Computed values

| compound | space group | theory | remark | energy of mixing from LiBiS and LiBiSe in the P21/m structure [meV/atom] |
|---|---|---|---|---|
| ordered LiBiSe0.75S0.25 | Cm | BLYP | doubtful: it includes the strain energy of another functional's geometry | 0.785 |
| ordered LiBiSe0.5S0.5 | Pm | HSE06 | doubtful: it includes the strain energy of another functional's geometry | 2.356 |